Computed values

Q: What does GGA-PBEsol give for GaHgO₄Sc(11-20) (R3m) (slab thickness = 6.7 Å)?
A: The electron affinity (EA) is 4.7 eV.

Q: What does HSE03 give for B1 magnesium oxide(110) (slab thickness = 22.5 Å)?
A: The electron affinity (EA) is 2.4 eV.
As measured, MgO (Fm-3m) has an electron affinity of 0.85 eV.

Task: estimate the GGA-PBE result for a (110)-oriented surface of tiemannite (mercury selenide) (slab thickness = 15.5 Å).
Answer: electron affinity (EA) 5.2 eV

Q: What does r2SCAN+D3(BJ)-ATM give for InN₃ScY(010) (Imm2) (slab thickness = 9.5 Å)?
A: The electron affinity (EA) is 2.3 eV.

Q: What does GGA-PBEsol give for a neutral Se-on-Ga antisite (next to 1 Al, 2 S and 1 Se) in a sheet of AlGa5Se3S3 (36-atom cell) (remark: doubtful)?
A: The electron affinity (EA) is 5.6 eV.

Task: estimate the HSE06@PBE result for scheelite-type zirconium germanate(001) (slab thickness = 10.5 Å).
Answer: electron affinity (EA) 3.0 eV

Task: estimate the GGA-PBEsol result for a two-dimensional (2D) nanosheet of nickel dioxide (NiO₂) (-1.5% in-plane biaxial strain).
Answer: electron affinity (EA) 6.8 eV

Q: What does r2SCAN meta-GGA give for In₂N₅Sc₂Y(010) (Imm2) (slab thickness = 9.2 Å)?
A: The electron affinity (EA) is 2.6 eV.